(10-10)-oriented In3Ni2 surface in P-3m1, #164, 3.8 Å slab | DFT (PBE) | near-Fermi-level density of states (DOS, window half-width ≈ 0.2 eV): 0.895 states/eV per atom
Mg3P2 in P-3m1, (11-20) surface, 6.2 Å film | DFT (PBE) (remark: doubtful: it includes the strain energy of another functional's geometry) | specific surface energy: 0.9 J/m2
O3SSn2 in R-3m, #166, neutral missing tin atom (6-fold site), periodic cell with 24 atoms | DFT (r2SCAN) | mean outward relaxation of the nearest neighbours around the defect: 0.373 angstrom | maximum host-atom displacement: 0.411 angstrom
delafossite LaCuO2 in R-3m, (11-20) surface, 7.6 Å film | DFT (PBEsol) | specific surface energy: 0.8 J/m2